Computed values

SnO2:S (P42/mnm, 3.12% of the O sublattice, [S] = 1.7×10²¹ cm⁻³), periodic array of neutral dopants, at the undoped r2SCAN lattice, site symmetry m, no spin-orbit coupling by TASK on r2SCAN geometries (remark: not checked against measurements; another form is close in energy, and other methods may prefer it; the valence band edge is ill-defined) -> calculated mean energy of the impurity band in the gap (above the valence band edge) 0.40 eV, calculated bottom of the impurity band in the gap (above the valence band edge) 0.37 eV, calculated top of the impurity band in the gap (above the valence band edge) 0.44 eV, filling of the impurity band in the gap 100 %, share on S of the impurity band in the gap 47 %, share on S's neighbors of the impurity band in the gap 3 %
In-doped 3C-SiC (F-43m) with 6.25% of the C sites substituted (3.0×10²¹ cm⁻³), periodic dopants in the neutral charge state, lattice vectors of the r2SCAN-relaxed undoped host, spin-orbit effects omitted by HSE06 on r2SCAN geometries (remark: not checked against measurements; the valence band edge is ill-defined) -> calculated mean energy of the impurity band in the gap (above the valence band edge) 1.55 eV, calculated bottom of the impurity band in the gap (above the valence band edge) 1.05 eV, calculated top of the impurity band in the gap (above the valence band edge) 2.15 eV, filling of the impurity band in the gap 83 %, share on In of the impurity band in the gap 31 %, share on In's neighbors of the impurity band in the gap 26 %